Within LDA, IrNi2InB [P4/mmm] is found to have a cell volume per atom of 12.2 Å3/atom.